{"formula": "Cd₂SiGeN₄", "sg": "P222₁", "case": "2 + 2 superlattice", "xc": "LAK", "electron effective mass [m0]": 0.22}
{"formula": "LiNbO3-type magnesium metatitanate", "sg": "R3c", "xc": "r2SCAN meta-GGA", "remark": "doubtful", "electron effective mass [m0]": 1.87}
{"formula": "InBiV2O8", "sg": "P2/c", "case": "2 + 2 superlattice", "xc": "vdW-DF-cx", "electron effective mass [m0]": 1.30}
{"formula": "Ba₃STeSe", "sg": "P2/c", "case": "2 + 2 superlattice", "xc": "r2SCAN meta-GGA", "remark": "doubtful", "electron effective mass [m0]": 0.42}
{"formula": "Rb2ZrI3Br3", "sg": "R3m", "case": "1 + 1 superlattice", "xc": "r2SCAN meta-GGA", "remark": "doubtful", "electron effective mass [m0]": 1.44}
{"formula": "YLuBi₂O₈", "sg": "P-1", "case": "2 + 2 superlattice", "xc": "HSE06 hybrid DFT", "remark": "doubtful: the cell may not be fully relaxed", "electron effective mass [m0]": 0.35}
{"formula": "ScSF", "sg": "P4/nmm", "xc": "DFT (PBEsol)", "electron effective mass [m0]": 0.46}
{"formula": "ordered Ba₀.₅Sr₀.₅C₂", "sg": "Cm", "case": "1 + 1 superlattice", "xc": "DFT (PBEsol)", "electron effective mass [m0]": 0.56}
{"formula": "CsHTe", "sg": "P21/m", "xc": "r2SCAN meta-GGA", "remark": "doubtful", "electron effective mass [m0]": 0.69}
{"formula": "CaTlSeBr", "sg": "R3m", "xc": "rev-vdW-DF2", "electron effective mass [m0]": 1.24}
{"formula": "ScInNb₂O₈", "sg": "P2₁", "case": "2 + 2 superlattice", "xc": "DFT (PBEsol)", "electron effective mass [m0]": 1.26}
{"formula": "Cs₂LaReN₄", "sg": "I-4", "xc": "DFT (PBEsol)", "electron effective mass [m0]": 0.56}
{"formula": "Ag₂ScInS₄", "sg": "P222₁", "case": "2 + 2 superlattice", "xc": "HSE06 hybrid DFT", "electron effective mass [m0]": 0.32}
{"formula": "Ag2AlGaO4", "sg": "R-3m", "case": "1 + 1 superlattice", "xc": "r2SCAN+D3(BJ)", "electron effective mass [m0]": 0.42}
{"formula": "Rb₂Pt₃Se₂S₂", "sg": "Cmmm", "case": "2 + 2 superlattice", "xc": "optB88-vdW", "electron effective mass [m0]": 0.78}
{"formula": "lead zirconium oxide", "sg": "Amm2", "xc": "DFT (PBEsol)", "electron effective mass [m0]": 0.34}
{"formula": "ordered Sn₀.₅Si₀.₅O₂", "sg": "I-4m2", "xc": "HSE06 hybrid DFT", "electron effective mass [m0]": 0.33}
{"formula": "Cu₂AlGaO₄", "sg": "P-6m2", "case": "2 + 2 superlattice", "xc": "DFT (PBEsol)", "electron effective mass [m0]": 0.65}
{"formula": "CsRbMgCdSb₂", "sg": "Pmm2", "case": "1 + 1 superlattice", "xc": "r2SCAN meta-GGA", "electron effective mass [m0]": 0.18}
{"formula": "YS2", "sg": "Immm", "xc": "revTPSS", "electron effective mass [m0]": 0.55}
{"formula": "KNaIn₂As₂", "sg": "P2₁/m", "case": "2 + 2 superlattice", "xc": "r2SCAN meta-GGA", "electron effective mass [m0]": 0.15}
{"formula": "CsBiTe₂", "sg": "R3m", "xc": "DFT (PBEsol)", "electron effective mass [m0]": 0.14}
{"formula": "Li₃AgH₄Se₄", "sg": "P2", "xc": "HSEsol", "electron effective mass [m0]": 0.35}
{"formula": "CaMg₂S₃", "sg": "P-3m1", "xc": "r2SCAN meta-GGA", "electron effective mass [m0]": 0.49}